We ran HSE06+D3(BJ) on Sc$_{2}$Te$_{2}$S (space group No. 166) and found that its bulk modulus B$_{0}$ is 43 GPa.
When Nb3Si5As (space group C2) is calculated with PET-OMat-S (machine-learned potential), the bulk modulus B$_{0}$ is 166 GPa.
We ran PBEsol on Sn2Te5 (space group C2/m) and found that its bulk modulus B$_{0}$ is 18 GPa.
When Pb$_{2}$K$_{2}$Se$_{3}$ (space group No. 12) is calculated with PBEsol, the bulk modulus B$_{0}$ is 20 GPa.